DFT results

We ran GGA-PBEsol on Zr₅Te₄ (space group No. 87) ((001)-plane biaxial strain: -0.8%) and found that its density of electronic states g(E) within roughly 0.2 eV on either side of the Fermi level is 0.588 states/eV per atom, its strain energy is 1.328 meV per atom and its half-trace of the in-plane stress tensor (compression negative) is -1.090 GPa. When IrNiSi (space group No. 129) (at 6 GPa) is calculated with GGA-PBEsol, the density of electronic states g(E) within roughly 0.2 eV on either side of the Fermi level is 0.755 states/eV per atom.